Computed values

1. MnZn₂I₆ [#162]: rVV10 stiffness matrix element C44 5.61 GPa, highest spin moment of any atom 4.483 μB, ν_H 0.316
2. In₃GaN₃As [#156]: HSE06 stiffness matrix element C44 25.06 GPa, ν_H 0.343, polycrystalline P-wave velocity 5.012 km s⁻¹, transverse wave speed c_T in a polycrystalline solid 2.452 km s⁻¹, θ_D from elastic constants 318.9 K
3. Hg₆SSe₂Te₃ [#156]: PBEsol stiffness matrix element C44 11.38 GPa, ν_H 0.369, polycrystalline P-wave velocity 2.831 km s⁻¹, transverse wave speed c_T in a polycrystalline solid 1.288 km s⁻¹, θ_D from elastic constants 137.5 K
4. AlCdIrTi [#216]: PBEsol stiffness matrix element C44 83.01 GPa, ν_H 0.406
5. Mn₂MgP₂ [#164]: r²SCAN (remark: doubtful) stiffness matrix element C44 32.47 GPa, ν_H 0.279, polycrystalline P-wave velocity 5.294 km s⁻¹, transverse wave speed c_T in a polycrystalline solid 2.932 km s⁻¹, θ_D from elastic constants 387.7 K
6. TaMo4CN4 [P3m1]: SevenNet-0 (machine-learned potential) stiffness matrix element C44 93.31 GPa, ν_H 0.348, polycrystalline P-wave velocity 6.949 km s⁻¹, transverse wave speed c_T in a polycrystalline solid 3.354 km s⁻¹, θ_D from elastic constants 513.1 K
7. NaGeSb [#156]: PBEsol stiffness matrix element C44 12.18 GPa, ν_H 0.251, polycrystalline P-wave velocity 3.496 km s⁻¹, transverse wave speed c_T in a polycrystalline solid 2.016 km s⁻¹, θ_D from elastic constants 221.0 K
8. Al₃In₂As₄Sb [#160]: SevenNet-l3i5 (machine-learned potential) stiffness matrix element C44 20.46 GPa, ν_H 0.314, empirically estimated Vickers hardness 3.531 GPa, polycrystalline P-wave velocity 4.408 km s⁻¹, transverse wave speed c_T in a polycrystalline solid 2.297 km s⁻¹, θ_D from elastic constants 253.7 K
9. Sn₂Pr₂O₅S₂ [#139]: MACE-MPA-0 (machine-learned potential) stiffness matrix element C44 38.68 GPa, ν_H 0.307, polycrystalline P-wave velocity 5.705 km s⁻¹, transverse wave speed c_T in a polycrystalline solid 3.009 km s⁻¹, θ_D from elastic constants 383.9 K
10. MgKCsSe₂ [#119]: PET-OMAD-S (machine-learned potential) stiffness matrix element C44 1.34 GPa, ν_H 0.369, polycrystalline P-wave velocity 2.430 km s⁻¹, transverse wave speed c_T in a polycrystalline solid 1.107 km s⁻¹, θ_D from elastic constants 114.9 K
11. AlNaS₂ [#119]: PBEsol stiffness matrix element C44 -1.17 GPa
12. CuLiNaPS₄ [#82]: HSEsol stiffness matrix element C44 27.12 GPa, maximum zone-centre vibrational frequency of the computational cell 556.9 cm⁻¹, ν_H 0.332, polycrystalline P-wave velocity 4.879 km s⁻¹, transverse wave speed c_T in a polycrystalline solid 2.446 km s⁻¹, θ_D from elastic constants 305.2 K
13. PdAu2Zn [I-4m2]: MACE-MPA-0 (machine-learned potential) stiffness matrix element C44 38.35 GPa, ν_H 0.437
14. TaZr [#129]: PET-OMAD-S (machine-learned potential) stiffness matrix element C44 29.95 GPa, ν_H 0.393, polycrystalline P-wave velocity 3.462 km s⁻¹, transverse wave speed c_T in a polycrystalline solid 1.455 km s⁻¹, θ_D from elastic constants 181.0 K
15. Al₅Ga₂P₄Sb₃ [#160]: PBEsol stiffness matrix element C44 31.53 GPa, ν_H 0.274, empirically estimated Vickers hardness 5.383 GPa, polycrystalline P-wave velocity 5.487 km s⁻¹, transverse wave speed c_T in a polycrystalline solid 3.063 km s⁻¹, θ_D from elastic constants 352.8 K
16. AlGa₂In₂As₅ [#160]: PBEsol stiffness matrix element C44 29.69 GPa, ν_H 0.274, empirically estimated Vickers hardness 5.030 GPa, polycrystalline P-wave velocity 4.561 km s⁻¹, transverse wave speed c_T in a polycrystalline solid 2.545 km s⁻¹, θ_D from elastic constants 288.9 K